* AgCdGaTe3 (I-42d): r²SCAN+rVV10 ρ 5.90 g/cm³, formation energy with respect to competing phases 10 meV atom⁻¹, atomization energy per atom 2.87 eV atom⁻¹
* Zr4GaN3 (No. 194): r2SCAN ρ 7.03 g/cm³, formation energy with respect to competing phases 33 meV atom⁻¹, atomization energy per atom 6.61 eV atom⁻¹, DOS at EF 0.24 per eV per atom
* Ti2Zr3Ge3 (No. 193): r²SCAN+rVV10 ρ 6.78 g/cm³, formation energy with respect to competing phases -12 meV atom⁻¹, atomization energy per atom 5.89 eV atom⁻¹, DOS at EF 0.45 per eV per atom
* orthorhombic PdSe2 (Pbca): r²SCAN+rVV10 ρ 6.69 g/cm³, formation energy with respect to competing phases 9 meV atom⁻¹, atomization energy per atom 3.60 eV atom⁻¹, DOS at EF 0.04 per eV per atom [experimental value: density = 6.77 g/cm³ (distorted pyrite-type orthorhombic)]
* SnLa2Si2 (No. 127): r²SCAN+rVV10 ρ 5.93 g/cm³, formation energy with respect to competing phases 37 meV atom⁻¹, atomization energy per atom 5.09 eV atom⁻¹, DOS at EF 0.47 per eV per atom
* Fe2HgO4 (No. 227): r²SCAN+U ρ 7.31 g/cm³, formation energy with respect to competing phases 64 meV atom⁻¹
* Y2SiH (No. 63): r2SCAN ρ 4.33 g/cm³, formation energy with respect to competing phases 90 meV atom⁻¹, atomization energy per atom 4.53 eV atom⁻¹, DOS at EF 0.49 per eV per atom
* Ga2AlN3 (Imm2): rev-vdW-DF2 ρ 5.12 g/cm³, formation energy with respect to competing phases 10 meV atom⁻¹
* LaP5 (No. 11): r2SCAN ρ 3.72 g/cm³, formation energy with respect to competing phases -14 meV atom⁻¹, atomization energy per atom 4.18 eV atom⁻¹
* CaMn2Al10 (Fmmm): r2SCAN ρ 3.25 g/cm³, formation energy with respect to competing phases 42 meV atom⁻¹, atomization energy per atom 3.60 eV atom⁻¹, DOS at EF 0.39 per eV per atom
* KY2CuS4 (Cmcm): r2SCAN ρ 3.73 g/cm³, formation energy with respect to competing phases -23 meV atom⁻¹, atomization energy per atom 5.03 eV atom⁻¹
* HfZrW4 (F-43m): r2SCAN ρ 15.15 g/cm³, formation energy with respect to competing phases 0 meV atom⁻¹, atomization energy per atom 7.47 eV atom⁻¹, DOS at EF 0.37 per eV per atom
* Ga2Sb2Te5 (No. 164): r²SCAN+rVV10 ρ 6.42 g/cm³, formation energy with respect to competing phases 114 meV atom⁻¹, atomization energy per atom 2.81 eV atom⁻¹, DOS at EF 0.37 per eV per atom
* double perovskite BiNdSr2O6: r2SCAN ρ 6.65 g/cm³, formation energy with respect to competing phases -25 meV atom⁻¹
* HgCu2SiTe3S (No. 8): r²SCAN+rVV10 ρ 6.34 g/cm³, formation energy with respect to competing phases 45 meV atom⁻¹, atomization energy per atom 3.25 eV atom⁻¹
* Ba5Sb2O2 (No. 123): r²SCAN+rVV10 ρ 5.36 g/cm³, formation energy with respect to competing phases 42 meV atom⁻¹, atomization energy per atom 4.49 eV atom⁻¹
* Mg3Dy (No. 225): r²SCAN+rVV10 ρ 4.07 g/cm³, formation energy with respect to competing phases -21 meV atom⁻¹, DOS at EF 0.45 per eV per atom
* IrFe2Si (No. 216): r2SCAN ρ 11.33 g/cm³, formation energy with respect to competing phases 30 meV atom⁻¹, atomization energy per atom 5.64 eV atom⁻¹, DOS at EF 0.41 per eV per atom
* Bi2TeS2 (No. 160): r²SCAN+rVV10 ρ 7.03 g/cm³, formation energy with respect to competing phases 21 meV atom⁻¹, atomization energy per atom 3.13 eV atom⁻¹
* TaZrN (No. 129): r2SCAN ρ 10.95 g/cm³, formation energy with respect to competing phases 33 meV atom⁻¹, atomization energy per atom 7.42 eV atom⁻¹, DOS at EF 0.47 per eV per atom
* Sc6Se2S3 (C2/m): r2SCAN ρ 3.99 g/cm³, formation energy with respect to competing phases 53 meV atom⁻¹, atomization energy per atom 5.26 eV atom⁻¹, DOS at EF 0.47 per eV per atom
* Sc4SbTe4 (No. 87): r²SCAN+rVV10 ρ 5.43 g/cm³, formation energy with respect to competing phases 79 meV atom⁻¹, atomization energy per atom 4.58 eV atom⁻¹, DOS at EF 0.33 per eV per atom
* MgCdSi2P4 (I-4): r2SCAN ρ 3.13 g/cm³, formation energy with respect to competing phases -2 meV atom⁻¹, atomization energy per atom 3.62 eV atom⁻¹
* MoNbTa2Te8 (No. 6): vdW-DF3-opt2 ρ 8.37 g/cm³, formation energy with respect to competing phases 18 meV atom⁻¹, DOS at EF 0.47 per eV per atom